First-principles data

Calculations on a Ca_Sr center (16-fold site) in monoclinic Ag11Sr3 (C2/m, No. 12) (1 in 6) with PBEsol yield a lattice constant a of 14.37 Å, a lattice constant b of 9.732 Å, a lattice constant c of 4.575 Å, a mean distance from the doped site to its 16 nearest neighbours of 3.350 Å and a change in volume per atom of -0.960 %.
Calculations on Nb substituting for Se in β-InSe (P63/mmc) (1 in 16) with r²SCAN+rVV10 yield a lattice constant a of 4.022 Å, a lattice constant c of 16.30 Å, a mean distance from the doped site to its 3 nearest neighbours of 2.712 Å and a change in volume per atom of -3.914 %.